First-principles data

With r²SCAN ΔSCF on r²SCAN+rVV10 geometries, we obtain for an As atom (bonded to 3 Pt of the surface) of reacted AsH3 (split into As (on Pt) and 3 × H (on Pt)) on bare Pt(111) (coverage 0.94 per nm²) (remark: not checked against measurements; other products may be lower) a core-level As 3d5/2 binding-energy shift (relative to As bonded to 3 H in gaseous AsH3, after adding the adsorbate-free surface's work function) of -2.16 eV, an initial-state part of the As 3d5/2 shift (relative to As bonded to 3 H in gaseous AsH3, after adding the adsorbate-free surface's work function) of 2.13 eV and a final-state (screening) part of the As 3d5/2 shift (relative to As bonded to 3 H in gaseous AsH3, after adding the adsorbate-free surface's work function) of -4.29 eV.

Calculations on a surface As atom (bonded to 3 In, and to Mo of the adsorbate; 0.4 Å below the adsorbate-free surface's top heavy atom) beside the adsorbed product of the step MoO2Cl2 → MoO2Cl* + Cl* on bare InAs(110) (coverage 0.64 per nm²) with HSE06 ΔSCF on r²SCAN+rVV10 geometries (remark: its lab check passed, but had no case like this; the product may have lower forms) yield a core-level As 3d5/2 binding-energy shift (relative to the substrate's own line) of 0.63 eV.

With PBEsol ΔSCF on r²SCAN+rVV10 geometries, we obtain for an As atom (in AsH2; bonded to 2 H, and to Si of the surface) of reacted AsH3 (split into AsH2 (on Si) and H (on Si)) on pristine Si0.5Ge0.5(100) with buckled dimers in a p(2×2) arrangement (θ = 0.82 nm⁻²) (remark: not checked against measurements; one random arrangement of the alloy; other products may be lower) a core-level As 3d5/2 binding-energy shift (relative to As bonded to 3 H in gaseous AsH3) of -2.70 eV.

With PBEsol ΔSCF on r²SCAN+rVV10 geometries, we obtain for a surface As atom (bonded to 3 Ga, and to Ru of the adsorbate; 0.1 Å below the adsorbate-free surface's top heavy atom) beside intact adsorbed RuO4 on pristine GaAs(110) (θ = 0.74 nm⁻²) (remark: its lab check passed, but had no case like this; partly dissociated, with a bond stretched by over 18%; a bond of the surface opens) a core-level As 3d5/2 binding-energy shift (relative to the substrate's own line) of 0.45 eV.

With r²SCAN ΔSCF on r²SCAN+rVV10 geometries, we obtain for a surface As atom (bonded to Ga and As, and to Cl of the adsorbate; 0.1 Å above the adsorbate-free surface's top heavy atom) beside reacted ClF3 (split into Cl (on As and In), F (on Ga), F (on In) and F (on Ga and In)) on pristine In0.5Ga0.5As(110) (θ = 0.69 nm⁻²) (remark: its lab check passed, but had no case like this; the alloy is an ordered stand-in; other products may be lower; less sure, as electrons probably drifted into a level that the hole pulls down) a core-level As 3d5/2 binding-energy shift (relative to the substrate's own line) of 1.42 eV and a final-state (screening) part of the As 3d5/2 shift (relative to the substrate's own line) of 0.18 eV.